{"formula": "prereaction complex for the ligand exchange WOCl4(g) + BH3(g) → WH(O)Cl3(g) + BH2Cl(g)", "case": "spin-zero state", "xc": "PBE0-D3(BJ)//ωB97X-D3(BJ)", "remark": "not checked against measurements", "relative enthalpy at 298 K (vs. separated reactants) [kJ mol⁻¹]": -63.6}
{"formula": "intermediate in the gas-phase ligand-exchange reaction MoCl4 + AlI3 → MoCl3I + AlClI2", "case": "spin triplet, original bonds retained alongside the new ones", "xc": "PBE0-D3(BJ)//ωB97X-D3(BJ)", "remark": "not checked against measurements", "relative enthalpy at 298 K (vs. separated reactants) [kJ mol⁻¹]": -87.2}
{"formula": "product complex of the gas-phase reaction Ru(EtCp)2 + SiH(NH2)3 → RuH(EtCp) + Si(NH2)3(cyclo[C(CH2CH3)CHCHCHCH])", "case": "singlet; second reactant: a molecular model of a hydride on nitride; surface modeled: silicon nitride", "xc": "ωB97M-V//ωB97X-D3(BJ)", "remark": "not checked against measurements", "relative enthalpy at 298 K (vs. separated reactants) [kJ mol⁻¹]": 94.0}
{"formula": "reactant complex (RC) of the protolysis RhCl(PF3)2(g) + HCOOH(g) → Rh(HCOO)(PF3)2(g) + HCl(g)", "case": "spin-zero state", "xc": "ωB97M-V//ωB97X-D3(BJ)", "remark": "not checked against measurements", "relative enthalpy at 298 K (vs. separated reactants) [kJ mol⁻¹]": -128.9}
{"formula": "gas-phase Nb(CH3)3Cl2 + AlH3 ligand-exchange product complex before dissociation into NbH(CH3)2Cl2 and AlH2(CH3)", "case": "spin-zero state", "xc": "r2SCAN-D4//ωB97X-D3(BJ)", "remark": "not checked against measurements", "relative enthalpy at 298 K (vs. separated reactants) [kJ mol⁻¹]": -131.7}
{"formula": "product complex (PC) of SiCl3(CH2CH2CH3)(g) + Si(NH2)4(g) → SiCl2(NH2)(CH2CH2CH3)(g) + SiCl(NH2)3(g)", "case": "singlet; second reactant: a molecular model of an amino group; surface modeled: silicon nitride", "xc": "r2SCAN-D4//ωB97X-D3(BJ)", "remark": "not checked against measurements", "relative enthalpy at 298 K (vs. separated reactants) [kJ mol⁻¹]": -43.5}
{"formula": "product complex of the gas-phase ligand exchange Al(CH3CH(CH3)O)(CH3)2 + AlH3 → AlH(CH3CH(CH3)O)(CH3) + AlH2(CH3)", "case": "spin-zero state", "xc": "PW6B95-D3(BJ)//ωB97X-D3(BJ)", "remark": "not checked against measurements", "relative enthalpy at 298 K (vs. separated reactants) [kJ mol⁻¹]": -195.7}
{"formula": "the product complex of the gas-phase silylation Pt(CH3)3Cp + SiH4 → Pt(SiH3)(CH3)3 + CpH", "case": "singlet", "xc": "r2SCAN-D4//ωB97X-D3(BJ)", "remark": "not checked against measurements", "relative enthalpy at 298 K (vs. separated reactants) [kJ mol⁻¹]": -18.6}
{"formula": "reactant complex (RC) of the protolysis HfCl4(g) + H2O2(g) → Hf(OOH)Cl3(g) + HCl(g)", "case": "spin-zero state", "xc": "ωB97M-V//ωB97X-D3(BJ)", "remark": "not checked against measurements", "relative enthalpy at 298 K (vs. separated reactants) [kJ mol⁻¹]": -62.7}
{"formula": "reactant complex of the gas-phase abstraction Ru(EtCp)2 + H → Ru(cyclo[C(CHCH3)CHCHCHCH])(EtCp) + H2", "case": "2S+1 = 2", "xc": "ωB97M-V//ωB97X-D3(BJ)", "remark": "not checked against measurements", "relative enthalpy at 298 K (vs. separated reactants) [kJ mol⁻¹]": 1.0}
{"formula": "reactant complex of the gas-phase ligand exchange Ir(C2H4)2Cp + AlH3 → IrH(C2H4)2 + AlH2Cp", "case": "spin-zero state", "xc": "PW6B95-D3(BJ)//ωB97X-D3(BJ)", "remark": "not checked against measurements", "relative enthalpy at 298 K (vs. separated reactants) [kJ mol⁻¹]": -85.9}
{"formula": "the reactant complex of the gas-phase protolysis AlH(CH3)2 + HCOOH → AlH(HCOO)(CH3) + CH4", "case": "singlet", "xc": "r2SCAN-D4//ωB97X-D3(BJ)", "remark": "not checked against measurements", "relative enthalpy at 298 K (vs. separated reactants) [kJ mol⁻¹]": -89.6}
{"formula": "complex formed between MoO2Cl2 and C6H5OH in the gas phase before they react to yield MoO2(OC6H5)Cl and HCl", "case": "singlet; second reactant: a molecular model of a phenolic hydroxyl; surface modeled: an oxidised carbon mask, or a resist", "xc": "ωB97M-V//ωB97X-D3(BJ)", "remark": "not checked against measurements", "relative enthalpy at 298 K (vs. separated reactants) [kJ mol⁻¹]": -33.7}
{"formula": "reactant complex of the gas-phase reaction Zr(N(CH3)2)4 + HOSiH2OSiH2OH → Zr(OSiH2OSiH2OH)(N(CH3)2)3 + HN(CH3)2", "case": "singlet; second reactant: a molecular model of a pair of neighbouring silanols; surface modeled: silica", "xc": "PBE0-D3(BJ)//ωB97X-D3(BJ)", "remark": "not checked against measurements", "relative enthalpy at 298 K (vs. separated reactants) [kJ mol⁻¹]": -77.3}
{"formula": "pre-reaction complex of the gas-phase protolysis PtCl2(CO)2 + HN(CH3)2 → Pt(N(CH3)2)Cl(CO)2 + HCl", "case": "spin-zero state", "xc": "ωB97M-V//ωB97X-D3(BJ)", "remark": "not checked against measurements", "relative enthalpy at 298 K (vs. separated reactants) [kJ mol⁻¹]": -29.4}
{"formula": "the product complex of the gas-phase silylation Ir(EtCp)(cod) + SiH4 → Ir(SiH3)(cod) + EtCpH", "case": "singlet; EtCpH: 1-ethylcyclopentadiene, cod: 1,5-cyclooctadiene", "xc": "ωB97M-V//ωB97X-D3(BJ)", "remark": "not checked against measurements", "relative enthalpy at 298 K (vs. separated reactants) [kJ mol⁻¹]": -12.5}
{"formula": "prereaction complex for the ligand exchange SiH2Cl2(g) + AlCl3(g) → SiHCl3(g) + AlHCl2(g)", "case": "spin-zero state", "xc": "PBE0-D3(BJ)//ωB97X-D3(BJ)", "remark": "not checked against measurements", "relative enthalpy at 298 K (vs. separated reactants) [kJ mol⁻¹]": -45.9}
{"formula": "the reactant complex of the gas-phase protolysis WOCl4 + N2H4 → WO(NH2NH)Cl3 + HCl", "case": "singlet", "xc": "ωB97M-V//ωB97X-D3(BJ)", "remark": "not checked against measurements", "relative enthalpy at 298 K (vs. separated reactants) [kJ mol⁻¹]": -101.8}
{"formula": "encounter complex of MoO2Cl2 and SiCl2 preceding the gas-phase insertion that yields MoO2(SiCl3)Cl", "case": "spin-zero state", "xc": "PW6B95-D3(BJ)//ωB97X-D3(BJ)", "remark": "not checked against measurements", "relative enthalpy at 298 K (vs. separated reactants) [kJ mol⁻¹]": -50.2}
{"formula": "product complex (PC) of Al(CH3)3(g) + Si(NH2)(OSiH3)3(g) → Al(CH3)2(NH2)(g) + Si(CH3)(OSiH3)3(g)", "case": "singlet; second reactant: a molecular model of an amino group on oxide; surface modeled: silicon oxynitride", "xc": "PBE0-D3(BJ)//ωB97X-D3(BJ)", "remark": "not checked against measurements", "relative enthalpy at 298 K (vs. separated reactants) [kJ mol⁻¹]": -129.9}
{"formula": "an intermediate of the gas-phase ligand exchange NbF5 + BH3 → NbHF4 + BH2F", "case": "singlet, with both the old and the new bonds", "xc": "PW6B95-D3(BJ)//ωB97X-D3(BJ)", "remark": "not checked against measurements", "relative enthalpy at 298 K (vs. separated reactants) [kJ mol⁻¹]": -62.6}
{"formula": "reactant complex of the gas-phase abstraction Ru(dmbd)(CO)3 + OH → Ru(CH3C(CH2)C(CH2)CH2)(CO)3 + H2O", "case": "doublet; dmbd: 2,3-dimethylbutadiene", "xc": "PBE0-D3(BJ)//ωB97X-D3(BJ)", "remark": "not checked against measurements", "relative enthalpy at 298 K (vs. separated reactants) [kJ mol⁻¹]": -49.9}
{"formula": "reactant complex of the gas-phase oxidative addition WCp2 + SiH2Cl2 → WH(SiHCl2)Cp2", "case": "in the S = 1 spin state", "xc": "PBE0-D3(BJ)//ωB97X-D3(BJ)", "remark": "not checked against measurements; strong spin-orbit coupling is left out", "relative enthalpy at 298 K (vs. separated reactants) [kJ mol⁻¹]": -15.0}
{"formula": "the product complex of the gas-phase protolysis Pt(CH2CHCH2)2 + N2H4 → Pt(CH2CHCH2)(NH2NH) + CH3CHCH2", "case": "singlet", "xc": "r2SCAN-D4//ωB97X-D3(BJ)", "remark": "not checked against measurements", "relative enthalpy at 298 K (vs. separated reactants) [kJ mol⁻¹]": -12.5}
{"formula": "the reactant complex of the gas-phase oxidative addition Ir(acac)(CO) + CH3CH2I → Ir(C2H5)(acac)I(CO)", "case": "singlet; acac: acetylacetonate", "xc": "r2SCAN-D4//ωB97X-D3(BJ)", "remark": "not checked against measurements", "relative enthalpy at 298 K (vs. separated reactants) [kJ mol⁻¹]": -150.1}
{"formula": "product complex of the gas-phase silylation Cu(P(CH3)3)Cp + SiH4 → Cu(P(CH3)3)(SiH3) + CpH", "case": "spin-zero state", "xc": "PBE0-D3(BJ)//ωB97X-D3(BJ)", "remark": "not checked against measurements", "relative enthalpy at 298 K (vs. separated reactants) [kJ mol⁻¹]": 16.8}
{"formula": "reactant complex for gas-phase oxidative addition of CH3OH to PtCl2(CO)2 to give PtH(CH3O)Cl2(CO)2", "case": "spin-zero state", "xc": "ωB97M-V//ωB97X-D3(BJ)", "remark": "not checked against measurements", "relative enthalpy at 298 K (vs. separated reactants) [kJ mol⁻¹]": -26.2}
{"formula": "the reactant complex of the gas-phase protolysis NiCl2 + N2H4 → Ni(NH2NH)Cl + HCl", "case": "triplet", "xc": "ωB97M-V//ωB97X-D3(BJ)", "remark": "not checked against measurements", "relative enthalpy at 298 K (vs. separated reactants) [kJ mol⁻¹]": -132.1}
{"formula": "reactant complex of the gas-phase reaction Hf(CH3O)3Cp + Si(O)(OSiH3)2 → Hf(OSi(OSiH3)2(cyclo[CHCHCHCHCH]))(CH3O)3", "case": "singlet; second reactant: a molecular model of a silanone, which is an Si=O; surface modeled: silica", "xc": "ωB97M-V//ωB97X-D3(BJ)", "remark": "not checked against measurements", "relative enthalpy at 298 K (vs. separated reactants) [kJ mol⁻¹]": -57.3}
{"formula": "intermediate in the gas-phase ligand-exchange reaction ZrF4 + AlCl3 → ZrClF3 + AlCl2F", "case": "singlet state, old and new bonds both present", "xc": "ωB97M-V//ωB97X-D3(BJ)", "remark": "not checked against measurements", "relative enthalpy at 298 K (vs. separated reactants) [kJ mol⁻¹]": -128.1}
{"formula": "gas-phase NbBr5 + Al(C2H5)3 ligand-exchange product complex before dissociation into Nb(C2H5)Br4 and Al(C2H5)2Br", "case": "spin-zero state", "xc": "ωB97M-V//ωB97X-D3(BJ)", "remark": "not checked against measurements", "relative enthalpy at 298 K (vs. separated reactants) [kJ mol⁻¹]": -143.4}
{"formula": "the reactant complex of the gas-phase reaction HfCl4 + B(OH)(OSiH3)2 → Hf(OB(OSiH3)2)Cl3 + HCl", "case": "singlet; second reactant: a molecular model of boron's hydroxyl; surface modeled: silica", "xc": "r2SCAN-D4//ωB97X-D3(BJ)", "remark": "not checked against measurements", "relative enthalpy at 298 K (vs. separated reactants) [kJ mol⁻¹]": -56.2}